Task: estimate the transition-state theory on r2SCAN+rVV10 result for the reaction 2 C8H17S* → C16H34S* + S* at a full inhibitor layer of 1-octanethiol (bound by OctSH → C8H17S* + ½ H2; 5.6 per nm²) on pristine TiN(100) (A = 1.78 nm² per cell) (remark: this method missed its lab check on layers' densities and losses; a higher saddle may lie on the way; with estimated vibrations).
Answer: Arrhenius activation energy of the forward reaction at 250 °C 1.97 eV, forward log10 A (A in s⁻¹, 250 °C) 13.6, base-10 logarithm of the forward rate constant in s⁻¹ at 250 °C -5.4 and log10 of the forward turnover frequency in s⁻¹ at 250 °C, neglecting the reverse reaction -5.4